Simulation summary

When the H–vacancy complex (Hᵢ–V_Al) in rhombohedral perovskite AlLaO₃ is calculated with PBE0 (remark: the host may rearrange around v_Al–H_i(0); a level of v_Al–H_i may be missing), the (0/2-) CTL above the VBM is 1.39 eV.